D022 Mn3Ga
functional: PBEsol
a-axis length: 3.728 Å
cell length c: 6.948 Å
density: 8.064 g cm⁻³
nearest-neighbor distance averaged over all atoms: 2.548 Å
lab value: a = 3.909, c = 7.098 Å (Al3Ti type, powder, 300 K, XRD Rietveld refinement), density = 7184 kg/m³ (tetragonal, 300 K, from X-ray cell)